Calculated properties

Within r2SCAN meta-GGA, CuPd12Cr3 [No. 123] is found to have a shear modulus of 54.9 GPa, a Young's modulus (Y) of 149 GPa, a negative ratio of transverse to axial strain of 0.35, a crystal density of 10.6 g/cc, a bulk modulus (K) of 170 GPa and a universal anisotropic index of 1.1. Within r2SCAN meta-GGA, Al3Ga4InSr2 [No. 115] is found to have a shear modulus of 30.2 GPa, a Young's modulus (Y) of 77.0 GPa, a negative ratio of transverse to axial strain of 0.27, a crystal density of 4.87 g/cc, a bulk modulus (K) of 56.3 GPa and a universal anisotropic index of 0.36. La2RhIrAl4 [Amm2] was studied in r2SCAN meta-GGA, where its shear modulus equals 36.0 GPa, its Young's modulus (Y) equals 94.4 GPa, its negative ratio of transverse to axial strain equals 0.31, its crystal density equals 6.79 g/cc, its bulk modulus (K) equals 77.5 GPa and its universal anisotropic index equals 1.5. TiCr5Ga2 [P-4m2] was studied in r2SCAN meta-GGA, where its shear modulus equals 74.8 GPa, its Young's modulus (Y) equals 178 GPa, its negative ratio of transverse to axial strain equals 0.19, its crystal density equals 6.44 g/cc, its bulk modulus (K) equals 96.0 GPa and its universal anisotropic index equals 0.04. Within r2SCAN meta-GGA, Zn3Pt4Nb [No. 123] is found to have a shear modulus of 82.9 GPa, a Young's modulus (Y) of 219 GPa, a negative ratio of transverse to axial strain of 0.32, a crystal density of 15.1 g/cc, a bulk modulus (K) of 206 GPa and a universal anisotropic index of 0.54. Hg2SeS [No. 156] was studied in r²SCAN+rVV10, where its shear modulus equals 12.3 GPa, its Young's modulus (Y) equals 34.4 GPa, its negative ratio of transverse to axial strain equals 0.40, its crystal density equals 7.79 g/cc, its bulk modulus (K) equals 56.5 GPa and its universal anisotropic index equals 0.48. Ni6In2C [Fm-3m] was studied in r2SCAN meta-GGA, where its shear modulus equals 52.3 GPa, its Young's modulus (Y) equals 143 GPa, its negative ratio of transverse to axial strain equals 0.37, its crystal density equals 9.28 g/cc, its bulk modulus (K) equals 180 GPa and its universal anisotropic index equals 0.36. SnAgMg4 [No. 15] was studied in r2SCAN meta-GGA, where its shear modulus equals 17.7 GPa, its Young's modulus (Y) equals 47.0 GPa, its negative ratio of transverse to axial strain equals 0.33, its crystal density equals 4.05 g/cc, its bulk modulus (K) equals 43.7 GPa and its universal anisotropic index equals 1.2. Within r2SCAN meta-GGA, ZrHf3CN3 [No. 221] is found to have a shear modulus of 185 GPa, a Young's modulus (Y) of 452 GPa, a negative ratio of transverse to axial strain of 0.22, a crystal density of 11.8 g/cc, a bulk modulus (K) of 270 GPa and a universal anisotropic index of 0.15. Within r2SCAN meta-GGA, SnY4CSb [No. 63] is found to have a shear modulus of 42.3 GPa, a Young's modulus (Y) of 106 GPa, a negative ratio of transverse to axial strain of 0.26, a crystal density of 5.57 g/cc, a bulk modulus (K) of 72.5 GPa and a universal anisotropic index of 0.83. Ti2Tb2O5S2 [No. 139] was studied in r2SCAN meta-GGA, where its shear modulus equals 68.0 GPa, its Young's modulus (Y) equals 176 GPa, its negative ratio of transverse to axial strain equals 0.30, its crystal density equals 5.65 g/cc, its bulk modulus (K) equals 143 GPa and its universal anisotropic index equals 0.65. Within r²SCAN+rVV10, C14H20CoN10O8 [No. 2] is found to have a shear modulus of 7.7 GPa, a Young's modulus (Y) of 21.0 GPa, a negative ratio of transverse to axial strain of 0.37, a crystal density of 1.84 g/cc, a bulk modulus (K) of 26.0 GPa and a universal anisotropic index of 6.9.